Computed values

DFT (PBEsol) gives Ar at the Σ17 (530)[001] symmetric tilt boundary in bcc Mo (one solute atom per 0.87 nm²) (remark: the same calculation in r2SCAN missed its lab check) an energy change on moving the solute from a substitutional site in bulk Mo to the most stable segregation site of -1.64 eV.